TaN (I41md), P substituting for N, 1 in 18 by SevenNet-0 (machine-learned potential) → ΔE_sub 3.01 eV
Fr2Zn2Te3 (No. 12), (010)-oriented surface, 6.7 Å film by HSE12s (remark: doubtful: the cell's symmetry or starting geometry may have kept it from a lower structure) → theoretical electronic band gap 2.09 eV
ZrTi3V2C6 (No. 12), substitutional Pb on the vanadium site (Pb_{V}), 1 in 6 by TM (remark: doubtful: it includes the strain energy of another functional's geometry) → ΔE_sub 7.77 eV
Be3ZnO4 (No. 121), (100)-oriented surface, 6.0 Å film by HISS → E_vac − E_CBM 5.68 eV
Ca4PdAg (No. 124), substitutional Zn on the Pd site (Zn_{Pd}), 1 in 4 by DFT (LDA) → density of states N(E) averaged over approximately EF ± 0.4 eV 0.742 states/eV per atom
orthorhombic MnAl6 by rMS-RPBEl → density of states N(E) averaged over approximately EF ± 0.4 eV 0.313 states/eV per atom
Zr4CoCu3 (Pmm2) by HSE03 → density of states N(E) averaged over approximately EF ± 0.4 eV 0.811 states/eV per atom
Hf2PdAu3 (No. 99) by DFT-r2SCAN → atomic volume 17.8 Å³/atom